compound  symmetry  system  theory  result
Ru5Ir4 (1 0 0) surface  I4/mmm, No. 139  thickness t = 16.1 Å  DFT (LDA)  work function 4.5 eV
PdAu3Cu2In3  P-62m, No. 189  Au_In× center, 27-atom supercell, referenced to the pure elements  PET-OMat-S (machine-learned potential)  E_f 0.2 eV
BaIrGa2 (11-20) surface  R-3m, No. 166  thickness t = 8.6 Å  DFT-r2SCAN  avg. NN distance r_NN 2.706 Å; vertical distance between the film's topmost and bottommost nuclei 7.184 Å; shortest interatomic contact 2.453 Å
ε-W2C  -  -  optB88-vdW  density of electronic states g(E) within roughly 0.4 eV on either side of the Fermi level 0.561 states/eV per atom